First-principles data

Q: What does r2SCAN-D4/SMD//B3LYP-D4 give for hydrolysis of Si-O in SiF3-OGe(OH)3 by H2O with H3PO4 assistance, in water, cluster model of the SiGe oxide (3 additional explicit water molecules, 1 M etchant, associative mechanism) (remark: this method missed its lab check)?
A: The Gibbs energy change from the separated reactants to the fifth intermediate (adduct) at 25 °C is 18.8 kJ mol⁻¹.